a shorted capacitor of polar (Pca21) Hf0.5Zr0.5O2 (001) between Ti-ended TiN(111) electrodes, 8 cation planes thick, ordered alloy, rock-salt TiN strained to fit the film, abrupt single-domain model, polarization counted from cubic fluorite, with 1 O removed for each outermost cation at its top interface, polarized away from the top interface by r2SCAN+rVV10 (remark: not checked against measurements; an energy is sensitive to spin; the film became distorted at an interface; the reference film became distorted at an interface; includes any change in the interface's reconstruction) → uncorrected oxygen removal energy at the stoichiometric interface with respect to O2 at 0 K 5.74 eV per O removed
a shorted capacitor of polar (Pca21) Hf0.5Zr0.5O2 (001) between Si-ended CoSi2(001) electrodes, 8 cation planes thick, ordered alloy, fluorite-type CoSi2 strained to fit the film, abrupt single-domain model, polarization counted from cubic fluorite, with 1 O removed for each outermost cation at its top interface, polarized away from the top interface by RPBE on r2SCAN+rVV10 geometries (remark: not checked against measurements; the electrode is strained by up to 5.1%; includes any change in the interface's reconstruction) → uncorrected oxygen removal energy at the stoichiometric interface with respect to O2 at 0 K 3.23 eV per O removed
ferroelectric Pca2_1 Hf0.5Zr0.5O2(001) film sandwiched between Mo(110) electrodes under short-circuit conditions, 8 cation planes thick, ordered alloy, bcc Mo strained to fit the film, abrupt single-domain model, polarization counted from cubic fluorite, with 1/6 O removed for each outermost cation at its top interface, polarized toward the top interface by PBEsol with a finer k-mesh on r2SCAN+rVV10 geometries (remark: not checked against measurements; includes any change in the interface's reconstruction) → uncorrected oxygen removal energy at the stoichiometric interface with respect to O2 at 0 K 4.01 eV per O removed
a shorted capacitor of polar (Pca21) Hf0.5Zr0.5O2 (001) between W(110) electrodes, 8 cation planes thick, ordered alloy, bcc W strained to fit the film, abrupt single-domain model, polarization counted from cubic fluorite, with 1/6 O removed for each outermost cation at its top interface, polarized away from the top interface by r2SCAN+rVV10 (remark: not checked against measurements; includes any change in the interface's reconstruction) → uncorrected oxygen removal energy at the stoichiometric interface with respect to O2 at 0 K 4.40 eV per O removed
a shorted capacitor of polar (Pca21) Hf0.5Zr0.5O2 (111) between Ru(0001) electrodes, 6 cation planes thick, ordered alloy, hcp Ru strained to fit the film, abrupt single-domain model, polarization counted from cubic fluorite, with 1/4 O removed for each outermost cation at its top interface, polarized toward the top interface by r2SCAN+rVV10 (remark: not checked against measurements; includes any change in the interface's reconstruction) → uncorrected oxygen removal energy at the stoichiometric interface with respect to O2 at 0 K 4.14 eV per O removed